First-principles data

1. VPd6Au2 [C2/m]: r²SCAN electronic density of states near the Fermi level (within about 0.2 eV) 0.828 states/eV per atom, DOS spin polarization near E_F 36.56 %, maximum atom-resolved spin moment 1.734 μB
2. Al6Te2Se3S [P3m1]: rev-vdW-DF2 C13 10.06 GPa, C33 32.97 GPa, C44 9.30 GPa, Voigt-Reuss-Hill Poisson ratio ν_VRH 0.244